Q: What does r2SCAN+rVV10 give for a surface Si atom (bonded to 3 Si and 4 Ti, and to Al of the adsorbate; 0.6 Å below the adsorbate-free surface's top heavy atom) beside intact adsorbed AlMe2(OiPr) on bare (001) surface of C54-TiSi$_2$ (0.64 nm⁻² coverage) (remark: the thin slab distorts; the surface is metastable, as it has a lower form; a bond of the surface opens)?
A: The shortest Si-Si bond distance is 2.29 angstrom, the length of the longest silicon–silicon bond is 2.37 angstrom, the shortest Si–Ti bond length is 2.52 angstrom, the Si-Ti bond length (max) is 2.88 angstrom and the interatomic distance of the Si-Al bond (substrate to adsorbate) is 2.60 angstrom.

Task: estimate the r2SCAN+rVV10 result for a surface Si atom (bonded to 3 Si, and to O of the adsorbate; 0.5 Å below the adsorbate-free surface's top heavy atom) beside intact adsorbed iPrOH on bare Si(100), with buckled dimers (p(2×2)) (coverage 0.85 per nm²).
Answer: shortest Si-Si bond distance 2.36 angstrom, length of the longest silicon–silicon bond 2.40 angstrom and interatomic distance of the Si-O bond (substrate to adsorbate) 1.86 angstrom